crystal	case	theory	remark	result
amorphous Al2O3 with 7.2 OH per nm², carrying the product of O-H* + Ru(PhEt)(Et-chd) → O-Ru(PhEt)(Et-chd·H)*	reaction Ru(PhEt)(Et-chd·H)* + H2 → Ru(Et-chd·H)(H2)* + PhEt (with further changes of bonds), 1.11 nm² cell	optB88-vdW//r²SCAN+rVV10	not checked against measurements; one patch of a glass that a learned potential made; other bonds change too; the slab has a lower form	overall energy change of reaction from isolated reactants to isolated products 0.21 eV
surface reaction MoO2F_ads → MoO2_ads + F_ads on Mo(110) with 10.7 × 10¹⁴ cm⁻² of preadsorbed O	in-plane cell area 1.12 nm²	r²SCAN+rVV10//rev-vdW-DF2	this method puts whole depositions too far uphill; the layer rearranges into a higher form than its reference, and a lower one may exist; the layer has a lower arrangement that the search missed	energy of reaction with all species adsorbed separately 1.12 eV
the reaction SiN(CH3)2* + H* → HN(CH3)2* + Si* on Si-terminated C49-TiSi2(021) (axes a < c < b)	-	optB88-vdW//rev-vdW-DF2	not checked against measurements	energy of reaction with all species adsorbed separately 0.35 eV
clean Si(001)-2×1, strained by −3.0% in its plane	reaction P (second layer) + Si (top layer) → P (top layer) + Si (second layer) (direct exchange between the top two layers; the two bonded atoms swap places directly, with no adatom or vacancy to help), 2.22 nm² cell	rev-vdW-DF2//r²SCAN+rVV10	not checked against measurements	ΔE_rxn -0.57 eV; reaction energy to the product at the most stable site found -0.63 eV
carbon-doped oxide (SiCOH) with two CH3 for every three Si (amorphous Si27C18O45H54 model)	reaction Si-CH3 + HF → Si-F + CH4 of one molecule with one Si-CH3 bond, scission of a representative 1.83 Å bond, with 3 O and 1 C around the attacked silicon and 3 H and 1 Si around the leaving carbon, whose other bonds lie 110°, 110° and 113° from it	rev-vdW-DF2 on r²SCAN+rVV10 geometries	the same calculation in r2SCAN+rVV10 missed its lab check on reaction energies; the glass is a bond-switching model	reaction energy (relative to the gas-phase molecule and pristine glass, by-product in the gas phase, negative if exothermic) -1.40 eV
the reaction W(CH3NCH2)* → W* + CH3NCH2* on W(110)	-	optB88-vdW//rev-vdW-DF2	this method puts whole depositions too far uphill	energy of reaction with all species adsorbed separately -0.32 eV
elementary step AlH(CH3)2* + NiCl2* → AlH(CH3)2Cl* + NiCl* on Al/Ni-terminated NiAl(110)	-	RPBE//rev-vdW-DF2	this method puts whole depositions too far uphill	energy of reaction with all species adsorbed separately 0.38 eV
otherwise clean Si0.5Ge0.5(001)-2×1 with its in-plane lattice constant fixed to that of Si (strain −2.0%)	reaction SiH3* → SiH2* + H* (decomposition of an adsorbed fragment; the group's H moves to a surface Si atom that is three or more bonds from its site, and its Si atom bonds to a surface Ge atom that is two bonds from its site) at the two atoms of one dimer (Si-SiH3 and Si-H), A = 2.36 nm² per surface cell	RPBE//r²SCAN+rVV10	not checked against measurements; one random arrangement of the alloy; the reference surface relaxed to a lower form	reaction energy to the product at the most stable site found -0.16 eV
reaction Ru(C6H6)(chd)* → Ru(cyclo[CCHCHCHCHCH])(chd)* + H* on Ru(0001) precovered with 1.3 C6H6 per nm²	1.59 nm² cell, chd: 1,3-cyclohexadiene	rev-vdW-DF2	this method puts whole depositions too far uphill	energy of reaction with all species adsorbed separately -2.45 eV
reaction TiCpCl3* → TiCpCl2* + Cl* on Al-terminated Al3Ti(110)	-	rev-vdW-DF2	this method puts whole depositions too far uphill	energy of reaction with all species adsorbed separately -0.87 eV
amorphous InGaZnO4 with 6.9 OH per nm²	etch step *Zn + *OH + HBr(g) → *Zn-Br + H2O(g) (HBr turning OH into H2O, with its Br going to Zn), 1.16 nm² cell	r²SCAN+rVV10	not checked against measurements; one patch of a glass that a learned potential made; the surface is metastable, as it has a lower form	ΔEr from isolated reactants to desorbed products -0.98 eV; reaction energy before product desorption, relative to the separated reactants -1.27 eV; desorption energy of the product molecule 0.29 eV
clean TiN(100) surface	reaction [C6H6N]* + Ru(dmbd)(CO)3 → [C6H6N]Ru(dmbd)(CO)2* + CO (Ru(dmbd)(CO)3 = tricarbonyl(2,3-dimethylbutadiene)ruthenium) at a full inhibitor layer of aniline (bound by aniline → C6H6N* + ½ H2; 4.5 per nm²), less one molecule per cell,, A = 1.78 nm² per cell	rev-vdW-DF2//r²SCAN+rVV10	not checked against measurements	reaction energy from the separated reactants to the adsorbed products 1.06 eV; overall energy change of reaction from isolated reactants to isolated products 1.17 eV
*CH3NHCH → *CH3NHC + *H over Rh(111)	-	RPBE//rev-vdW-DF2	not checked against measurements	energy of reaction with all species adsorbed separately -0.59 eV
*Al(C2H5)I2 → *AlI2 + *C2H5 on the Al-terminated (110) facet of Al3Ta	-	RPBE//rev-vdW-DF2	this method puts whole depositions too far uphill	energy of reaction with all species adsorbed separately 0.27 eV
reaction Al(dmap)(CH3)2* → Al(dmap)(CH3)* + CH3* on Al-terminated θ-CuAl2(001)	dmap: 1-dimethylamino-2-propoxide	RPBE//rev-vdW-DF2	this method puts whole depositions too far uphill	energy of reaction with all species adsorbed separately -0.42 eV
SiI2 loss from the ring (cyclo[CH(SiI2)CHCHCHCH]* → (Cp)* + SiI2*) on the Si-terminated (011) face of IrSi with axes b < a < c	-	rev-vdW-DF2	not checked against measurements	energy of reaction with all species adsorbed separately 0.35 eV
decomposition of MoOBr3* into MoBr3* and O* over the Mo/Si-terminated (110) facet of MoSi2 in its tetragonal phase	-	optB88-vdW//rev-vdW-DF2	this method puts whole depositions too far uphill	energy of reaction with all species adsorbed separately 0.32 eV
otherwise clean Si(001)-2×1, with one Ga atom just under the site	reaction Cl* + H* → HCl(g) (recombinative desorption) at neighbouring atoms of two dimers in one row (Si-Cl and Si-H), 2.36 nm² cell	HSE06-D3(BJ)//r²SCAN+rVV10	not checked against measurements	reaction energy with products at infinite separation 2.64 eV
the reaction chain-C6* → CCCC* + C2* on Si-terminated MnP-type RhSi(011) (axes b < a < c)	chain-C6: a chain of bare carbon atoms	RPBE//rev-vdW-DF2	not checked against measurements	energy of reaction with all species adsorbed separately 0.68 eV
H-covered Si(001)-2×1 with rebonded SB steps	reaction BH3(g) + H* → BH2* + H2(g) (exchange with a surface group; the two bonds swap partners) at a surface Si atom that is rebonded to a step, 4.73 nm² cell	RPBE//r²SCAN+rVV10	not checked against measurements; other bonds change too	reaction energy after desorption of the gaseous product, relative to the separated reactants -0.49 eV; reaction energy ΔE, separated reactants → adsorbed products (before desorption) -0.48 eV; desorption energy E_des (gaseous product) -0.01 eV
OH-terminated amorphous HfO2 (6.7 OH nm⁻²)	reaction O-H* + HfCp2Cl2 → O-Hf(C5H5)Cl2* + CpH (HfCp2Cl2 = dichlorobis(cyclopentadienyl)hafnium) at a full inhibitor layer of bis(dimethylamino)dimethylsilane (bound by SiMe2(NMe2)2 + H* → SiC4H12N* + C2H7N; 1.7 per nm²), A = 1.19 nm² per cell	rev-vdW-DF2//r²SCAN+rVV10	not checked against measurements; includes a rearrangement of the surface; one patch of a glass that a learned potential made	reaction energy from the separated reactants to the adsorbed products -0.40 eV; overall energy change of reaction from isolated reactants to isolated products 0.06 eV
reaction ScCp2* + AlH3Cl* → ScHCp2* + AlH2Cl* on Al/Sc-terminated Al3Sc(111)	-	RPBE//rev-vdW-DF2	this method puts whole depositions too far uphill	energy of reaction with all species adsorbed separately -0.40 eV
hydroxylated monoclinic ZrO2(-111), with 4.5 bridging OH per nm²	reaction [C5H13O2Si]* + HfCl4 → Cl* + [C5H13O2Si]HfCl3* at a full inhibitor layer of trimethoxy(propyl)silane (bound by Si(nPr)(OMe)3 + H* → SiC5H13O2* + CH4O; 2.3 per nm²), less one molecule per cell,, 1.33 nm² cell	ωB97M-V//r²SCAN+rVV10	not checked against measurements; other bonds change too	reaction energy from the separated reactants to the adsorbed products -1.54 eV
the reaction C2H5* → CH3CH* + H* on Co/Si-terminated CoSi2(110)	-	r²SCAN+rVV10//rev-vdW-DF2	not checked against measurements	energy of reaction with all species adsorbed separately -0.23 eV
surface reaction C5H5* → cyclo[CCHCHCHCH]* + H* on Mo3Si(110) (Si termination)	-	RPBE//rev-vdW-DF2	not checked against measurements	energy of reaction with all species adsorbed separately 0.26 eV
reaction Ru(Cp)* → Ru(cyclo[CCHCHCHCH])* + H* on Al-terminated RuAl(100)	-	optB88-vdW//rev-vdW-DF2	this method puts whole depositions too far uphill	energy of reaction with all species adsorbed separately 0.96 eV
elementary step SiFI2* + * → SiI2* + F* on NbSi2(10-12) with Si termination	-	RPBE//rev-vdW-DF2	not checked against measurements; the surface itself rearranges	energy of reaction with all species adsorbed separately 0.15 eV
*CH3CH2CH2CH → *CH3CH2CH2C + *H over Ir(111)	-	r²SCAN+rVV10//rev-vdW-DF2	not checked against measurements	energy of reaction with all species adsorbed separately -0.94 eV
OH-terminated amorphous SiO2 (4.1 OH nm⁻²)	reaction O-H* + RuO4 → O-RuO3(OH)* at a full inhibitor layer of trimethoxy(propyl)silane (bound by Si(nPr)(OMe)3 + H* → SiC5H13O2* + CH4O; 2.8 per nm²), A = 1.45 nm² per cell	r²SCAN+rVV10	not checked against measurements; one patch of a glass that a learned potential made; the slab has a lower form	reaction energy from the separated reactants to the adsorbed products 1.23 eV
reaction of adsorbed MoO2(NH2)Br with adsorbed H to produce adsorbed MoO2(NH2) and HBr on the Mo/N-terminated (001) surface of β-Mo2N	-	rev-vdW-DF2	this method puts whole depositions too far uphill	energy of reaction with all species adsorbed separately 2.42 eV
the reaction HCl* + O* → OH* + Cl* on Ni/Si-terminated NiSi(111)	-	rev-vdW-DF2	not checked against measurements	energy of reaction with all species adsorbed separately -1.38 eV
a-Si3N4 surface bearing 4.3 NH2 groups and 4.3 NH groups per nm²	reaction Ru(tmm)(CO)3 → Ru(tmm)(CO)2* + CO (Ru(tmm)(CO)3 = tricarbonyl(trimethylenemethane)ruthenium) at a full inhibitor layer of butylamine (bound by BuNH2 → C4H11N*; 1.7 per nm²), A = 1.16 nm² per cell	r²SCAN+rVV10	not checked against measurements; its edge-sharing tetrahedra may be unusually reactive; one patch of a glass that a learned potential made; the reference layer relaxed to a lower form; the slab has a lower form	reaction energy from the separated reactants to the adsorbed products 0.31 eV; overall energy change of reaction from isolated reactants to isolated products 0.46 eV